First-principles data

At the PBEsol level, CaTiO3 perovskite (2 Er_Ti + 1 O vacancy per 8 f.u.) (most stable configuration found, fully relaxed, P1 symmetry, pseudocubic a ≤ b ≤ c, clamped single-domain values at 0 K) (remark: the same calculation in r2SCAN+rVV10 missed its lab check; the cell is polar, so this may be a frozen ferroelectric's response; r2SCAN+rVV10 overestimates undoped CaTiO3's permittivity) shows a ⟨ε_s⟩ of 34.8, an ε_s along a of 47.2, a static ε_r along b of 32.7 and a static k value in the c direction of 24.3.